Simulation summary

free-standing (101) slab of tetragonal (P42/nmc) Hf$_{0.5}$Zr$_{0.5}$O$_2$ with 6 cation layers, indexed on a 3.6 × 3.6 × 5.2 Å cell, Hf and Zr in alternate planes, with 2 H2O taken up on each face, doped with 1 Ti for Hf per 45 Å² cell, dopants in the outermost cation layer at the face with the higher vacuum level before doping by one-shot HSE06 on r²SCAN+rVV10 orbitals and geometries (remark: not checked against measurements; sensitive to the arrangement of H; the k-mesh can miss a band edge) -> surface ionization energy, face with the higher undoped-film vacuum level 7.62 eV, ionisation energy at the face with the lower vacuum level before doping 7.42 eV, EA on the side with the higher vacuum level before dopant incorporation 2.11 eV, electron affinity on the side that had the lower vacuum level in the undoped film 1.91 eV, calculated band gap (counting any surface states) 5.51 eV
cubic diamond (carbon), Zr$_{\mathrm{C}}$, q = -1, S = 1/2, near-D2d symmetry by PBEsol on HSE06 geometries -> total spin population on the C atoms 0.62 electrons, total spin population on the Zr atoms 0.38 electrons
gaseous AlMe2(OMe), name: methoxodimethylaluminium by binary-encounter-Bethe (BEB) theory on G0W0 levels//ωB97X-D3(BJ) (remark: not checked against measurements) -> 12 eV total electron ionisation (EI) cross-section 0.424 Å², 15 eV total electron ionisation (EI) cross-section 1.82 Å², 20 eV total electron ionisation (EI) cross-section 5.19 Å², 30 eV total electron ionisation (EI) cross-section 9.91 Å², 50 eV total electron ionisation (EI) cross-section 13.6 Å², 70 eV total electron ionisation (EI) cross-section 14.4 Å²
diamond cubic elemental silicon, S$_{\mathrm{Si}}$-Pt$_{\mathrm{Si}}$ complex, most stable configuration of each charge state by DD-r²SCAN -> (2+/+) thermodynamic transition level above the valence band edge 0.26 eV, pressure coefficient of ε(+2/+1) − E$_V$ -3 meV/GPa, pressure coefficient of E$_C$ − ε(+2/+1) -14 meV/GPa
Ru$_2$Al$_3$ (space group I4/mmm), Ag impurity, chemical potentials bounded by the elemental phases or spontaneous vacancy formation, competing compounds not considered by r²SCAN (remark: this method missed its lab check; this route is in doubt) -> Ru-rich equilibrium activation enthalpy of diffusion via V_Ru, with its most stable site as the zero of energy 5.81 eV, activation energy for Al-vacancy-mediated diffusion at equilibrium under Ru-rich conditions, referenced to the most stable site 2.90 eV, activation energy for Ru-vacancy-mediated diffusion at equilibrium under Al-rich conditions, referenced to the most stable site 3.85 eV, Al-rich equilibrium activation enthalpy of diffusion via V_Al, with its most stable site as the zero of energy 7.32 eV
interstitial O near the a-Al$_2$O$_3$/a-InGaZnO$_4$ interface, 5.0 Å from interface 2 in a-Al$_2$O$_3$, bonded to 1 O for q = +2 and to 3 Al for q = -2 by HSE06 (remark: one site in one model; a metastable level; the glass itself may hold the carrier; not converged with the cell's size; its depth differs with its charge; this method missed its lab check; includes rebonding) -> E − E$_V$ of amorphous InGaZnO$_4$ for the vertical +2 → +1 transition 3.05 eV, Franck-Condon shift in the final state of the +2 → +1 charge transition 2.10 eV, mass-weighted distortion ΔQ (+2/+1) 11.3 amu^½ Å
amorphous Ga-Zn oxide (Ga:Zn = 1:2), O atom (bonded to 2 Ga and 1 Zn; to 3 Ga and 1 Zn without the defect; 3.45 Å from the defect) at an O vacancy (charge +2; the missing O was bonded to 1 Ga and 2 Zn; nearest metals Zn at 1.9 Å, Ga at 2.2 Å, Zn at 2.6 Å, Ga at 3.2 Å and Ga at 3.9 Å) by r²SCAN (remark: such values missed their lab check; a learned potential made the glass; includes a lasting rearrangement of the glass) -> ¹⁷O quadrupolar coupling constant C_Q 5.14 MHz, electric-field-gradient (EFG) asymmetry η 0.58
fluorite calcium difluoride, V$_{\mathrm{Ca}}$-mediated Al$_{\mathrm{Ca}}$ diffusion, path: the lowest for long-range travel, charge -1 by GGA-PBEsol (remark: not checked against measurements) -> activation energy for migration 1.46 eV
p(2×2)-reconstructed Ge(100) slab (initially adsorbate-free, tilted dimers) with HCl added at an areal density of 0.8 nm⁻², recoil ejection of Cl from the surface, T = 0 K, cell area A = 1.28 nm², outward recoil ⊥ surface, outermost Cl bound to 1 surface Ge by r²SCAN+rVV10 on r²SCAN geometries (remark: the same calculation in r2SCAN missed its lab check on differences between elements' cohesive energies) -> rigid dissociation energy for loss of neutral Cl (no atoms relaxed) 3.72 eV
amorphous InGaZnO_x (In/Ga/Zn molar ratio 5/1/3), O atom (bonded to 2 In and 1 Ga at 1.80 to 2.19 Å), pristine structure from quench run 6 by LAK on r²SCAN geometries (remark: such values missed their lab check; a learned potential made the glass) -> ¹⁷O quadrupolar coupling constant C_Q 5.58 MHz
rhodium monosilicide (space group Pnma), In$_{\mathrm{i}}$ migration, b is the shortest and c the longest lattice vector by r²SCAN (remark: not checked against measurements) -> diffusion barrier along [010] 2.06 eV, barrier to long-range 3D migration 2.17 eV, dissolution energy of In at the rate-limiting saddle point (reference: bulk indium) 5.66 eV
MnCl$_2$(10-14), reaction Mn(SCH3)* + Cl* → Mn vacancy + MnCl(SCH3)(g) at a top Mn atom (originally bonded to 5 Cl), 1.58 nm² supercell by RPBE//r²SCAN+rVV10 (remark: not checked against measurements) -> desorption energy (E$_{des}$) of the etch product 1.17 eV